First-principles data

r2SCAN meta-GGA run on IrPdV14 [Pm-3m, no. 221] finished: energy of mixing from V7Ir and V7Pd in the Im-3m structure = -4.284 meV/atom